Computed values

Sr$_6$In$_2$O (space group Fm-3m) was studied in PBEsol, where its density of states within about 0.2 eV of the Fermi energy equals 1.213 states/eV per atom, its Hill-averaged shear modulus G$_H$ equals 10.22 GPa, its Young's modulus (Voigt–Reuss–Hill average) equals 27.41 GPa, its elastic stiffness constant C$_{11}$ equals 32.48 GPa, its elastic stiffness constant C$_{12}$ equals 26.82 GPa and its elastic stiffness constant C$_{44}$ equals 22.29 GPa. CoPd2 (space group Cmcm) was studied in LDA (VWN), where its density of states within about 0.2 eV of the Fermi energy equals 1.139 states/eV per atom, its spin polarization around the Fermi energy equals -68.82 % and its highest spin magnetic moment among all atomic sites equals 1.979 μ_B. YRhC (space group P42/mmc) was studied in PBEsol+SOC, where its density of states within about 0.2 eV of the Fermi energy equals 0.499 states/eV per atom. NaCuPS$_4$ (space group I-4) was studied in PBEsol, where its density of states within about 0.2 eV of the Fermi energy equals 0.527 states/eV per atom and its spin polarization around the Fermi energy equals 1.38 %. Within r2SCAN, Al$_5$N$_2$Sb$_3$ (space group Cm) (using the Ga$_5$N$_2$Sb$_3$ cell parameters) is found to have a density of states within about 0.2 eV of the Fermi energy of 0.099 states/eV per atom. Pd$_4$Cu$_5$ (space group C2/m) (using the Pd$_4$Ag$_5$ cell parameters) was studied in PBEsol, where its density of states within about 0.2 eV of the Fermi energy equals 0.463 states/eV per atom. Within TM, SrAuAs (space group P-6m2) is found to have a density of states within about 0.2 eV of the Fermi energy of 0.246 states/eV per atom and a mean Fermi velocity ⟨v$_F$⟩ of 3.918 10⁵ m/s. Within r2SCAN+rVV10, Ti3AsO2 (space group P-3m1) is found to have a density of states within about 0.2 eV of the Fermi energy of 0.779 states/eV per atom. Within vdW-DF-C09, Pb$_3$SiSe (space group Imma) is found to have a density of states within about 0.2 eV of the Fermi energy of 0.380 states/eV per atom. V$_2$CSb (space group P6$_3$/mmc) (using the Ti$_2$CSb cell parameters) was studied in SCAN, where its density of states within about 0.2 eV of the Fermi energy equals 0.837 states/eV per atom. Within PBEsol, Co4NiPt4Cu (space group Cm) (at 4.5 GPa) is found to have a density of states within about 0.2 eV of the Fermi energy of 1.005 states/eV per atom, a spin polarization around the Fermi energy of -57.16 % and a highest spin magnetic moment among all atomic sites of 1.895 μ_B. Within HSE06, Nb$_2$Cr$_2$CN$_2$ (space group Imm2) is found to have a density of states within about 0.2 eV of the Fermi energy of 0.230 states/eV per atom, a spin polarization around the Fermi energy of -36.80 % and a highest spin magnetic moment among all atomic sites of 2.599 μ_B. Within MS-B86bl, Ti$_4$W$_5$ (space group P-3m1) is found to have a density of states within about 0.2 eV of the Fermi energy of 1.297 states/eV per atom. VRh (space group P4/mmm) was studied in HISS, where its density of states within about 0.2 eV of the Fermi energy equals 0.727 states/eV per atom and its mean Fermi velocity ⟨v$_F$⟩ equals 6.392 10⁵ m/s. CsFe$_2$Bi$_2$ (space group I4/mmm) was studied in r2SCAN+SOC, where its density of states within about 0.2 eV of the Fermi energy equals 0.445 states/eV per atom, its highest spin magnetic moment among all atomic sites equals 2.714 μ_B and its largest absolute orbital contribution to an atom's magnetic moment equals 0.087 μ_B. Within r2SCAN, BaPdSn$_2$ (space group Cmcm) is found to have a density of states within about 0.2 eV of the Fermi energy of 0.504 states/eV per atom. Within vdW-DF2, Zr$_4$RuAlC$_2$ (space group P-6m2) is found to have a density of states within about 0.2 eV of the Fermi energy of 0.636 states/eV per atom. Within TM, Cu$_5$SnSi (space group P4/mmm) is found to have a density of states within about 0.2 eV of the Fermi energy of 0.295 states/eV per atom. Within HISS, W$_3$Co$_2$Al$_3$ (space group P-62m) ((11-20) in-plane biaxial strain of -2.4%) is found to have a density of states within about 0.2 eV of the Fermi energy of 0.386 states/eV per atom, an energy difference ΔE with respect to the unstrained lattice of 15.27 meV/atom and an average in-plane stress (tensile positive) of -6.970 GPa. Within r2SCAN, La$_3$Mg$_4$Lu (space group P4/mmm) ((001) in-plane biaxial strain of +2.25%) is found to have a density of states within about 0.2 eV of the Fermi energy of 1.111 states/eV per atom, an energy difference ΔE with respect to the unstrained lattice of 4.209 meV/atom and an average in-plane stress (tensile positive) of 0.858 GPa. Within r2SCAN, Rh$_2$CoNiAl$_4$ (space group R-3m) (using the Rh$_2$CoPtAl$_4$ cell parameters) is found to have a density of states within about 0.2 eV of the Fermi energy of 0.282 states/eV per atom, a spin polarization around the Fermi energy of 37.43 % and a highest spin magnetic moment among all atomic sites of 1.268 μ_B. In$_3$Sn$_4$ (space group C2/m) (using the Au$_3$Sn$_4$ cell parameters) was studied in PBEsol, where its density of states within about 0.2 eV of the Fermi energy equals 0.450 states/eV per atom. MnNiSeS (space group Pmm2) was studied in r2SCAN-L, where its density of states within about 0.2 eV of the Fermi energy equals 0.534 states/eV per atom and its mean Fermi velocity ⟨v$_F$⟩ equals 3.080 10⁵ m/s. Au2Zn3Ga3 (space group R32) was studied in HSE06, where its density of states within about 0.2 eV of the Fermi energy equals 0.133 states/eV per atom. MnN2Se2 (space group P-3m1) was studied in LDA, where its density of states within about 0.2 eV of the Fermi energy equals 0.278 states/eV per atom, its spin polarization around the Fermi energy equals -47.19 %, its highest spin magnetic moment among all atomic sites equals 2.644 μ_B, its MAE (positive for easy axis) equals 0.018 meV/atom, its volumetric magnetocrystalline anisotropy K$_{mc}$ (positive for easy axis, negative for easy plane) equals 0.140 MJ/m³ and its M$_{orb}$ for the most magnetic atomic species equals 0.025 μ_B. Mg2Zr4CN (space group P-3m1) was studied in PBEsol, where its density of states within about 0.2 eV of the Fermi energy equals 0.748 states/eV per atom. ordered AsSbSe$_{1.5}$Te$_{1.5}$ (space group Imm2) was studied in AM05, where its density of states within about 0.2 eV of the Fermi energy equals 0.529 states/eV per atom. Within r2SCAN, Pd$_7$PbAs$_2$ (space group I4/mmm) (remark: doubtful) is found to have a density of states within about 0.2 eV of the Fermi energy of 0.431 states/eV per atom. Within LAK, Au$_3$InBi (space group P3m1) ((0001) in-plane biaxial strain of +2%) is found to have a density of states within about 0.2 eV of the Fermi energy of 0.319 states/eV per atom. BaScB$_2$O$_6$ (space group R-3) (-2% strain applied along the [1-100] axis) was studied in PBEsol, where its density of states within about 0.2 eV of the Fermi energy equals 0.564 states/eV per atom, its energy difference ΔE with respect to the unstrained lattice equals 2.073 meV/atom and its uniaxial stress (+ tensile, − compressive) equals -2.435 GPa. ZrVNbSb (space group I4/mmm) was studied in WC, where its density of states within about 0.2 eV of the Fermi energy equals 0.863 states/eV per atom. Pb$_4$HgSTe$_4$ (space group I4mm) was studied in optB88-vdW, where its density of states within about 0.2 eV of the Fermi energy equals 0.393 states/eV per atom.